Computed values

gas-phase reaction HfF(OMe)3 → Hf(OMe)3 + F
functional: CCSD(T)//PBE0-D3(BJ)
remark: not checked against measurements
bond dissociation enthalpy (BDE) at 298 K: 668.4 kJ mol⁻¹

gas-phase reaction NbF4(OtBu) → NbF4 + OtBu
functional: r²SCAN-D4//PBE0-D3(BJ)
remark: not checked against measurements
bond dissociation enthalpy (BDE) at 298 K: 397.8 kJ mol⁻¹

the gas-phase reaction MoF2Cl3 → MoF2Cl2 + Cl
functional: PBE0-D3(BJ)
bond dissociation enthalpy (BDE) at 298 K: 225.7 kJ mol⁻¹
reaction entropy ΔSr (298 K, 1 bar): 149 J/(mol K)

gas-phase reaction BF3(OH2) → BF3 + H2O
functional: ωB97M(2)//PBE0-D3(BJ)
remark: this method missed its lab check
bond dissociation enthalpy (BDE) at 298 K: 30.5 kJ mol⁻¹

gas-phase reaction Si(NHiPr)(NMe2)3 → Si(NMe2)3 + NHiPr
functional: ωB97M-V//PBE0-D3(BJ)
remark: not checked against measurements
bond dissociation enthalpy (BDE) at 298 K: 453.1 kJ mol⁻¹
ΔG_rxn at 298 K and 1 bar: 386 kJ mol⁻¹
ΔG_rxn at 500 K and 1 bar: 340 kJ mol⁻¹
ΔG_rxn at 700 K and 1 bar: 294 kJ mol⁻¹

gas-phase reaction LaMeCl2 → LaCl2 + Me
functional: PBE0-D3(BJ)
remark: not checked against measurements
bond dissociation enthalpy (BDE) at 298 K: 268.9 kJ mol⁻¹
reaction entropy ΔSr (298 K, 1 bar): 126 J/(mol K)

gas-phase reaction B(NH2)2(NMe2) → B(NH2)(NMe2) + NH2
functional: ωB97M-V//PBE0-D3(BJ)
remark: not checked against measurements
bond dissociation enthalpy (BDE) at 298 K: 523.1 kJ mol⁻¹
ΔG_rxn at 298 K and 1 bar: 473 kJ mol⁻¹
ΔG_rxn at 500 K and 1 bar: 438 kJ mol⁻¹
ΔG_rxn at 700 K and 1 bar: 404 kJ mol⁻¹

gas-phase reaction ZrCl3(NEt2) → ZrCl3 + NEt2
functional: ωB97M(2)//PBE0-D3(BJ)
remark: not checked against measurements
bond dissociation enthalpy (BDE) at 298 K: 382.5 kJ mol⁻¹

gas-phase reaction Si(NMe2)3(hmds) → Si(NMe2)3 + hmds, hmds: bis(trimethylsilyl)amido
functional: ωB97M(2)//PBE0-D3(BJ)
remark: not checked against measurements
bond dissociation enthalpy (BDE) at 298 K: 483.5 kJ mol⁻¹

the gas-phase reaction In(iPr-amd)3 → In(iPr-amd)2 + iPr-amd, iPr-amd: N,N'-diisopropylacetamidinato
functional: PBE0-D3(BJ)
remark: not checked against measurements
bond dissociation enthalpy (BDE) at 298 K: 329.3 kJ mol⁻¹
reaction entropy ΔSr (298 K, 1 bar): 235 J/(mol K)

gas-phase reaction Sc(MeCp)3 → Sc(MeCp)2 + MeCp
functional: ωB97M-V//PBE0-D3(BJ)
remark: not checked against measurements
bond dissociation enthalpy (BDE) at 298 K: 291.5 kJ mol⁻¹
ΔG_rxn at 298 K and 1 bar: 226 kJ mol⁻¹
ΔG_rxn at 500 K and 1 bar: 181 kJ mol⁻¹
ΔG_rxn at 700 K and 1 bar: 136 kJ mol⁻¹

gas-phase reaction AgCl(py) → AgCl + pyridine, py: pyridine
functional: CCSD(T)//PBE0-D3(BJ)
remark: not checked against measurements
bond dissociation enthalpy (BDE) at 298 K: 140.3 kJ mol⁻¹

gas-phase reaction CrO2(OiPr)2 → CrO2(OiPr) + OiPr
functional: CCSD(T)//PBE0-D3(BJ)
remark: not checked against measurements
bond dissociation enthalpy (BDE) at 298 K: 324.4 kJ mol⁻¹

gas-phase reaction Te(vinyl)2 → Te(vinyl) + vinyl
functional: CCSD(T)//PBE0-D3(BJ)
remark: not checked against measurements
bond dissociation enthalpy (BDE) at 298 K: 258.6 kJ mol⁻¹

the gas-phase reaction BiH2Ph → BiH2 + Ph
functional: ωB97M(2)//PBE0-D3(BJ)
remark: not checked against measurements
bond dissociation enthalpy (BDE) at 298 K: 249.5 kJ mol⁻¹

gas-phase reaction Zr(MeCp)(OH)3 → Zr(MeCp)(OH)2 + OH
functional: ωB97M(2)//PBE0-D3(BJ)
remark: not checked against measurements
bond dissociation enthalpy (BDE) at 298 K: 492.9 kJ mol⁻¹

gas-phase reaction Li(NEtMe) → Li + NEtMe
functional: ωB97M-V//PBE0-D3(BJ)
remark: not checked against measurements
bond dissociation enthalpy (BDE) at 298 K: 247.9 kJ mol⁻¹
ΔG_rxn at 298 K and 1 bar: 211 kJ mol⁻¹
ΔG_rxn at 500 K and 1 bar: 185 kJ mol⁻¹
ΔG_rxn at 700 K and 1 bar: 161 kJ mol⁻¹

gas-phase reaction AuCl(CNMe) → AuCl + CNMe, CNMe: methyl isocyanide
functional: PBE0-D3(BJ)
remark: this method missed its lab check
bond dissociation enthalpy (BDE) at 298 K: 274.0 kJ mol⁻¹
reaction entropy ΔSr (298 K, 1 bar): 154 J/(mol K)

gas-phase reaction HfCp(NEt2)3 → HfCp(NEt2)2 + NEt2
functional: r²SCAN-D4//PBE0-D3(BJ)
remark: not checked against measurements
bond dissociation enthalpy (BDE) at 298 K: 341.3 kJ mol⁻¹

gas-phase reaction SbH2(OtBu) → SbH2 + OtBu
functional: r²SCAN-D4//PBE0-D3(BJ)
remark: not checked against measurements
bond dissociation enthalpy (BDE) at 298 K: 248.3 kJ mol⁻¹

gas-phase reaction Ru(dmbd)(CO)3 → Ru(CO)3 + dmbd, dmbd: 2,3-dimethylbutadiene
functional: r²SCAN-D4//PBE0-D3(BJ)
remark: not checked against measurements
bond dissociation enthalpy (BDE) at 298 K: 276.3 kJ mol⁻¹

gas-phase reaction Mo(CO)5(SMe2) → Mo(CO)5 + Me2S
functional: ωB97M-V//PBE0-D3(BJ)
remark: this method missed its lab check
bond dissociation enthalpy (BDE) at 298 K: 130.4 kJ mol⁻¹
ΔG_rxn at 298 K and 1 bar: 82 kJ mol⁻¹
ΔG_rxn at 500 K and 1 bar: 47 kJ mol⁻¹
ΔG_rxn at 700 K and 1 bar: 12 kJ mol⁻¹

gas-phase reaction TaCl5(PMe3) → TaCl5 + PMe3
functional: CCSD(T)//PBE0-D3(BJ)
remark: not checked against measurements
bond dissociation enthalpy (BDE) at 298 K: 133.1 kJ mol⁻¹

gas-phase reaction CaCp2 → CaCp + Cp
functional: CCSD(T)//PBE0-D3(BJ)
remark: not checked against measurements
bond dissociation enthalpy (BDE) at 298 K: 396.1 kJ mol⁻¹

gas-phase reaction AuMe3(N2) → AuMe3 + N2
functional: ωB97M(2)//PBE0-D3(BJ)
remark: this method missed its lab check
bond dissociation enthalpy (BDE) at 298 K: 34.3 kJ mol⁻¹

the gas-phase reaction SnCl2(py) → SnCl2 + pyridine, py: pyridine
functional: CCSD(T)//PBE0-D3(BJ)
remark: not checked against measurements
bond dissociation enthalpy (BDE) at 298 K: 97.5 kJ mol⁻¹

the gas-phase reaction AlHEt2 → AlEt2 + H
functional: ωB97M(2)//PBE0-D3(BJ)
remark: not checked against measurements
bond dissociation enthalpy (BDE) at 298 K: 356.4 kJ mol⁻¹

gas-phase reaction CuCp(CO) → CuCp + CO
functional: ωB97M(2)//PBE0-D3(BJ)
remark: this method missed its lab check
bond dissociation enthalpy (BDE) at 298 K: 225.9 kJ mol⁻¹

gas-phase reaction TiCl4(PH3) → TiCl4 + PH3
functional: ωB97M-V//PBE0-D3(BJ)
remark: not checked against measurements
bond dissociation enthalpy (BDE) at 298 K: 13.5 kJ mol⁻¹
ΔG_rxn at 298 K and 1 bar: -27 kJ mol⁻¹
ΔG_rxn at 500 K and 1 bar: -55 kJ mol⁻¹
ΔG_rxn at 700 K and 1 bar: -83 kJ mol⁻¹

the gas-phase reaction Rh(C5Me5)(chd) → Rh(chd) + C5Me5, chd: 1,3-cyclohexadiene
functional: ωB97M(2)//PBE0-D3(BJ)
remark: not checked against measurements; far from the other functionals; a structure keeps a stray imaginary mode
bond dissociation enthalpy (BDE) at 298 K: 488.3 kJ mol⁻¹

gas-phase reaction InCl2(NC4H8) → InCl2 + NC4H8, NC4H8: pyrrolidino
functional: ωB97M(2)//PBE0-D3(BJ)
remark: not checked against measurements
bond dissociation enthalpy (BDE) at 298 K: 235.0 kJ mol⁻¹

gas-phase reaction TiCl3(OH) → TiCl2(OH) + Cl
functional: ωB97M-V//PBE0-D3(BJ)
bond dissociation enthalpy (BDE) at 298 K: 360.8 kJ mol⁻¹
ΔG_rxn at 298 K and 1 bar: 320 kJ mol⁻¹
ΔG_rxn at 500 K and 1 bar: 293 kJ mol⁻¹
ΔG_rxn at 700 K and 1 bar: 266 kJ mol⁻¹